Simulation summary

Crystal & Symmetry & Functional & Incompressibility [GPa] \\
\hline
monoclinic AgAl5Te8 & C2, No. 5 & r²SCAN+rVV10 & 35 \\
tetragonal YFe2GeP & I4mm, No. 107 & DFT (r2SCAN) & 123 \\
FeC2O4·2H2O & C2/c & r²SCAN+U+rVV10 & 34 \\
cubic ZrTiMoPt & F-43m, No. 216 & DFT (r2SCAN) & 188 \\
monoclinic IrSiSe & P2_1/c, No. 14 & DFT (r2SCAN) & 157 \\
orthorhombic Cu2MgSnSe4 & Pmn2_1, No. 31 & DFT (r2SCAN) & 59 \\
orthorhombic LiSr2InGe2 & Pnma, No. 62 & DFT (r2SCAN) & 42 \\
Mg2NbN3 & Cmc21 & DFT (r2SCAN) & 125 \\
monoclinic AuPS2 & Pm, No. 6 & r²SCAN+rVV10 & 32 \\
tetragonal CaSiN2 & I-42d, No. 122 & DFT (r2SCAN) & 150 \\
hexagonal LaHTe & P-6m2, No. 187 & DFT (r2SCAN) & 64 \\
monoclinic Y6PtSe3S2 & C2/m, No. 12 & DFT (r2SCAN) & 80 \\